With DFT-PBE, we obtain for SnSi5C6 (P3m1, no. 156) an electron effective mass of 0.30 mₑ.
Calculations on CaPbZr2O6 (Pmm2, no. 25) (at 2.5 gigapascals) with DFT-PBE (remark: doubtful) yield an electron effective mass of 0.89 mₑ.
Calculations on SnGeSi2O8 (Pmmm, no. 47) ([010] axis strained uniaxially by +0.5%) with revPBE+D3(BJ) yield an electron effective mass of 0.28 mₑ.
With DFT-PBEsol, we obtain for PbSrTi2O6 (P4mm) (on the lattice of BaSrTi2O6) (remark: doubtful) an electron effective mass of 0.66 mₑ.
With vdW-DF, we obtain for InAl3O6 (Cm) an electron effective mass of 0.36 mₑ.
With DFT-PBE, we obtain for HfSnS4 (I212121, no. 24) an electron effective mass of 0.26 mₑ.
With DFT-PBE, we obtain for InGaAl2Sb4 (Pm, no. 6) ([001] axis strained uniaxially by -1.5%) (remark: doubtful: the gap is so narrow that the bands may be inverted) an electron effective mass of 0.05 mₑ.
With PBE+D3(BJ), we obtain for 3R-WS2 (R3m) (-2.25% biaxial strain in the (0001) plane, other dimensions held) an electron effective mass of 0.45 mₑ.
Calculations on Cu2PbTiSe4 (I-4, no. 82) with DFT-PBE yield an electron effective mass of 1.92 mₑ.
With DFT-PBEsol, we obtain for tetragonal Ruddlesden-Popper Sr3Hf2O7 (I4/mmm, no. 139) an electron effective mass of 0.49 mₑ.
With r2SCAN+D3(BJ), we obtain for moschelite (HgI) (I4/mmm, no. 139) (at 2 gigapascals) (remark: doubtful) an electron effective mass of 0.18 mₑ.
With DFT-PBEsol, we obtain for ZnCdGa4O8 (F-43m) an electron effective mass of 0.21 mₑ.